Compound	Space group	Functional	Magnetic moment per atom [μB/atom]
MoIrCo6	P4/mmm	SOGGA	0.6
EuZnBi	P63/mmc	PBEsol+SOC	2.4